We ran PBE on Cs₂Cu₂TiS₄ (P4₂/mcm) and found that its total magnetic moment per atom is 0.00 Bohr magnetons per atom.

We ran r2SCAN+rVV10 on Ag₃NbSe₄ (P4̄3m) (gap: HSE06, wavelength: 589, thickness: 500) and found that its computed Kane parameter Ep for the transition across the lowest direct bandgap is 0.00 eV.

We ran r2SCAN+U on MnF₄ (C2) (element: Li) and found that its average Li intercalation voltage is 5.70 V and its Li intercalation capacity is 100 mAh/g.

When CsSbBr₆ (R3̄) is calculated with AFQMC on cohesion (with the RPA's size correction), the E_coh (AFQMC) is 2.41 eV/atom and the fraction of the cohesive energy due to electron correlation is 51 %.